Computed values

Crystal, Symmetry, Case, Functional, Remark, Result
orthorhombic SnKBr3, #63, -, r2SCAN, -, calculated widest gap near the Fermi level 2.391 eV; calculated gap between filled and empty levels 2.391 eV
tetragonal Fe5TaTi4, #123, "(110) surface plane, d_slab = 6.2 Å", r2SCAN, doubtful, density of states within about 0.2 eV of the Fermi level 0.834 states/eV per atom; spin polarisation near the Fermi level -25.50 %; largest spin moment on one atom 2.436 μB
orthorhombic NiRhNb, #38, "(010) surface plane, d_slab = 7.2 Å", r2SCAN+rVV10, -, surface energy 3.00 J/m²
tetragonal HgRb2GeSe4, #121, "(001) surface plane, d_slab = 6.9 Å", LDA, -, calculated band gap 0.21 eV
tetragonal Sn2Rh, #140, "point defect As_Sn, site fraction 1/16", MACE-MPA-0 (machine-learned potential), -, substitution energy 0.50 eV
hexagonal Al3Zr5N, #193, "point defect P_N, site fraction 1/4", LDA, doubtful: it includes the strain energy of another functional's geometry, substitution energy 2.26 eV
monoclinic ordered InP0.4As0.6, #8, "neutral point defect Vac_In (site 5 of 5), 30-atom host supercell, chemical potentials taken from the elemental phases", r2SCAN, doubtful, defect formation energy 4.01 eV
Al2Ru3Ti, -, "(010) slab, thickness ≈ 13 Å, indexed as {110} in the underlying cubic cell", HSE06, -, density of states within about 0.2 eV of the Fermi level 0.460 states/eV per atom